First-principles data

We ran PBE+D3 on sodium bismuth sulfide (NaBiS2) (R-3m, #166) and found that its ε∞ (isotropic average) is 8.347.
When barium cadmium phosphide (BaCd2P2) (P-3m1, #164) (under biaxial strain of +0.5% in the (11-20) plane) is calculated with GGA-PBE (remark: doubtful), the ε∞ (isotropic average) is 12.44 and the mean long-wavelength refractive index is 3.527.
When rubidium platinum carbide (Rb2PtC2) (P-3m1, #164) is calculated with GGA-PBE (remark: doubtful), the ε∞ (isotropic average) is 7.740 and the mean long-wavelength refractive index is 2.782.
When indium aluminum nitride (In2AlN3) (P-3m1, #164) (under 8 GPa pressure) is calculated with GGA-PBE (remark: doubtful), the ε∞ (isotropic average) is 8.105 and the mean long-wavelength refractive index is 2.847.